First-principles data

| Crystal | Symmetry | Theory | net spin moment [Bohr magnetons per atom] |
|---|---|---|---|
| Ti5Rh | C2/m | PBE | 0.00 |